Simulation summary

crystal, symmetry, method, imaginary dielectric function ε_2 (interband only) at 3 eV, imaginary dielectric function ε_2 (interband only) at 5 eV
Sc8Ni2Rh, C2/m, r²SCAN, 15, 6.5
hexagonal Ir4LaZn, "P-6m2, no. 187", r²SCAN, 19, 7.7